First-principles data

With PBE0-D3(BJ) on r2SCAN+rVV10 geometries, we obtain for the reaction Si-O + HF → Si-F + H-O of one molecule with one Si-O bond in Hf₂Si₂O₅N₂ in non-crystalline form (one representative site, d(Si–O) = 1.63 Å, ∠Si–O–Si = 132°, attacked Si bound to 1 O + 3 N, leaving O to 2 Si) (remark: a learned potential made the glass) a theoretical Γ-point band gap of the cell before the molecule is introduced of 4.85 eV.
With PBE0-D3(BJ) on r2SCAN+rVV10 geometries, we obtain for the reaction P-O + H2O → P-OH + H-O of one molecule with one P-O bond in BPSG dielectric containing three boron and two phosphorus atoms per 14 silicon atoms (represented by Si₂₈B₆P₄O₇₅) (one typical site, d(P–O) = 1.56 Å, ∠P–O–Si = 151°, attacked P coordination 4 O, leaving O coordination 1 P + 1 Si) (remark: the glass is a bond-switching model) a theoretical Γ-point band gap of the cell before the molecule is introduced of 7.81 eV, a theoretical zone-centre energy gap of the cell before the neighbouring molecule reacts of 7.79 eV and a theoretical product-state energy gap of the cell at the Gamma point of 7.79 eV.
With PBE0-D3(BJ) on r2SCAN+rVV10 geometries, we obtain for the reaction Si-CH3 + HCl → Si-Cl + CH4 of one molecule with one Si-CH3 bond in methyl-terminated OSG (SiCOH) with Me/Si = 1.0 (Si₂₂C₂₂O₃₃H₆₆ cell) (one bond chosen for a low TS, 1.85 Å long, coordination 2 O + 2 C at the attacked Si and 3 H + 1 Si at the leaving C, angles to the bond at that C 111°, 111°, 113°) (remark: the glass is a bond-switching model) a theoretical Γ-point band gap of the cell before the molecule is introduced of 7.66 eV, a theoretical zone-centre energy gap of the cell before the neighbouring molecule reacts of 7.73 eV, a theoretical gamma-point energy gap of the simulation cell at the TS geometry of 6.67 eV and a theoretical product-state energy gap of the cell at the Gamma point of 7.72 eV.
With PBE0-D3(BJ) on r2SCAN+rVV10 geometries, we obtain for the reaction Zn-O + H2O → Zn-OH + H-O of one molecule with one Zn-O bond in amorphous Zn2SiO4 (at one 1.9 Å bond picked as typical, with the attacked Zn bonded to 4 O, and the leaving O to 1 Si and 2 Zn at angles of 113° and 119° to the bond) (remark: a learned potential made the glass; the attacked bond doesn't fully break) a theoretical product-state energy gap of the cell at the Gamma point of 4.48 eV.
Calculations on the reaction Si-N + CH3OH → Si-OCH3 + H-N of one molecule with one Si-N bond in hydrogenated amorphous silicon carbon nitride (SiCN:H) with 39 at.% H (model composition Si₃₆N₂₂C₂₈H₅₄) (for a single 1.75 Å bond selected for its low transition-state energy, attacked Si coordinated by 1 H and 3 N, leaving N by 3 Si at 113° and 122° to that bond) with PBE0-D3(BJ) on r2SCAN+rVV10 geometries (remark: the glass is a bond-switching model; the highest of 2 saddles) yield a theoretical gamma-point energy gap of the simulation cell at the TS geometry of 5.55 eV.
Calculations on the reaction Si-C + HF → Si-F + H-C of one molecule with one Si-C bond in H-free a-SiO_xC_y with 9 at.% C (cell composition Si₄₂C₁₀O₆₄) (at one 1.98 Å bond picked for a low product, with the attacked Si bonded to 3 O and 1 C, and the leaving C to 4 Si at angles of 108°, 108° and 120° to the bond) with PBE0-D3(BJ) on r2SCAN+rVV10 geometries (remark: the glass is a bond-switching model) yield a theoretical Γ-point band gap of the cell before the molecule is introduced of 6.71 eV, a theoretical zone-centre energy gap of the cell before the neighbouring molecule reacts of 6.81 eV, a theoretical gamma-point energy gap of the simulation cell at the TS geometry of 6.55 eV and a theoretical product-state energy gap of the cell at the Gamma point of 6.94 eV.
Calculations on the reaction Si-O + H2 → Si-H + H-O of one molecule with one Si-O bond in HfSiO₄ in non-crystalline form (for one 1.59 Å Si–O bond chosen for a low-energy transition state, attacked Si bonded to 4 O, leaving O bonded to 1 Si and 1 Hf with a bond angle of 103°) with PBE0-D3(BJ) on r2SCAN+rVV10 geometries (remark: a learned potential made the glass; the attacked bond doesn't fully break) yield a theoretical gamma-point energy gap of the simulation cell at the TS geometry of 6.29 eV and a theoretical product-state energy gap of the cell at the Gamma point of 6.54 eV.
Calculations on the reaction Hf-O + H2 → Hf-H + H-O of one molecule with one Hf-O bond in HfO₂ in non-crystalline form (for one 2 Å Hf–O linkage taken as typical, its attacked Hf having 5 bonds to O and its outgoing O bridging 4 Hf at 102°, 108° and 123° to the linkage) with PBE0-D3(BJ) on r2SCAN+rVV10 geometries (remark: a learned potential made the glass; the attacked bond doesn't fully break) yield a theoretical product-state energy gap of the cell at the Gamma point of 5.86 eV.
With PBE0-D3(BJ) on r2SCAN+rVV10 geometries, we obtain for the reaction Si-CH3 + HCl → Si-Cl + CH4 of one molecule with one Si-CH3 bond in OSG network (SiCOH) of composition Si₃₀C₁₀O₅₅H₃₀ with a third as many CH3 groups as silicon atoms (one bond chosen for a low TS, 1.84 Å long, coordination 3 O + 1 C at the attacked Si and 3 H + 1 Si at the leaving C, angles to the bond at that C 111°, 111°, 111°) (remark: the glass is a bond-switching model) a theoretical Γ-point band gap of the cell before the molecule is introduced of 7.95 eV, a theoretical zone-centre energy gap of the cell before the neighbouring molecule reacts of 7.98 eV, a theoretical gamma-point energy gap of the simulation cell at the TS geometry of 6.37 eV and a theoretical product-state energy gap of the cell at the Gamma point of 8.07 eV.
With r2SCAN+rVV10, we obtain for the reaction Si-H + H2 → Si-H + H2 of one molecule with one Si-H bond in hydrogenated amorphous silicon nitride (SiN:H) with 20% H (modelled as Si44N62H26) (at one 1.48 Å bond picked as typical, with the attacked Si bonded to 1 H and 3 N, and the leaving H to 1 Si) (remark: the glass is a bond-switching model) a theoretical Γ-point band gap of the cell before the molecule is introduced of 4.42 eV, a theoretical zone-centre energy gap of the cell before the neighbouring molecule reacts of 4.49 eV, a theoretical gamma-point energy gap of the simulation cell at the TS geometry of 4.14 eV and a theoretical product-state energy gap of the cell at the Gamma point of 4.42 eV.
With PBE0-D3(BJ) on r2SCAN+rVV10 geometries, we obtain for the reaction Si-Si + HF → Si-F + H-Si of one molecule with one Si-Si bond in hydrogenated a-SiC containing 42 atom % H (Si₄₀C₄₄H₆₀ supercell) (at one 2.4 Å bond selected for low transition-state energy, attacked Si coordinated by 3 C and 1 Si, leaving Si by 3 C and 1 Si, its other bonds at 96°, 101° and 118° to the breaking bond) (remark: the glass is a bond-switching model) a theoretical Γ-point band gap of the cell before the molecule is introduced of 4.32 eV, a theoretical zone-centre energy gap of the cell before the neighbouring molecule reacts of 4.34 eV, a theoretical gamma-point energy gap of the simulation cell at the TS geometry of 4.37 eV and a theoretical product-state energy gap of the cell at the Gamma point of 4.36 eV.
Calculations on the reaction Si-O + HCl → Si-Cl + H-O of one molecule with one Si-O bond in amorphous SiO2 (at one 1.63 Å bond picked for a low transition state, with the attacked Si bonded to 4 O, and the leaving O to 2 Si at an angle of 122° to the bond) with PBE0-D3(BJ) on r2SCAN+rVV10 geometries (remark: a learned potential made the glass) yield a theoretical Γ-point band gap of the cell before the molecule is introduced of 8.25 eV, a theoretical zone-centre energy gap of the cell before the neighbouring molecule reacts of 7.98 eV and a theoretical product-state energy gap of the cell at the Gamma point of 8.07 eV.
Calculations on the reaction Si-O + NH3 → Si-NH2 + H-O of one molecule with one Si-O bond in bridged organosilica glass (SiCOH) with 25% CH₂ and 75% O bridges (simulated as Si₃₂C₁₆O₄₈H₃₂) (for one 1.62 Å Si–O bond chosen for its low-energy transition state, attacked Si coordinated by 4 O, leaving O by 2 Si, Si–O–Si angle 135°) with PBE0-D3(BJ) on r2SCAN+rVV10 geometries (remark: the glass is a bond-switching model) yield a theoretical Γ-point band gap of the cell before the molecule is introduced of 7.01 eV, a theoretical zone-centre energy gap of the cell before the neighbouring molecule reacts of 7.01 eV, a theoretical gamma-point energy gap of the simulation cell at the TS geometry of 7.04 eV and a theoretical product-state energy gap of the cell at the Gamma point of 7.08 eV.
Calculations on the reaction P-O + HF → P-F + H-O of one molecule with one P-O bond in P2O5-SiO2 glass with an atomic ratio Si:P of 8:1 (model composition Si₃₂P₄O₇₄) (one typical site, d(P–O) = 1.57 Å, ∠P–O–Si = 132°, attacked P coordination 4 O, leaving O coordination 1 P + 1 Si) with PBE0-D3(BJ) on r2SCAN+rVV10 geometries (remark: the glass is a bond-switching model) yield a theoretical Γ-point band gap of the cell before the molecule is introduced of 7.93 eV, a theoretical zone-centre energy gap of the cell before the neighbouring molecule reacts of 7.95 eV and a theoretical product-state energy gap of the cell at the Gamma point of 7.88 eV.
With r2SCAN+rVV10, we obtain for the reaction In-O + H2O → In-OH + H-O of one molecule with one In-O bond in In₂O₃ in non-crystalline form (one 2.07 Å bond screened for low saddle-point and product energies, nearest neighbours 5 O for the attacked In and 3 In for the leaving O, whose remaining bonds lie 90° and 143° from this one) (remark: a learned potential made the glass; the attacked bond doesn't fully break; a higher saddle may lie on the way) a theoretical gamma-point energy gap of the simulation cell at the TS geometry of 0.99 eV.
With r2SCAN+rVV10, we obtain for the reaction Ti-O + H2O → Ti-OH + H-O of one molecule with one Ti-O bond in SrTiO₃ in non-crystalline form (single reaction site chosen for low E_product, 1.96 Å bond, first shell of attacked Ti: 5 O, of leaving O: 2 Ti and 1 Sr, θ at O = 103° and 121° relative to the bond) (remark: a learned potential made the glass; the attacked bond doesn't fully break) a theoretical gamma-point energy gap of the simulation cell at the TS geometry of 3.62 eV and a theoretical product-state energy gap of the cell at the Gamma point of 3.57 eV.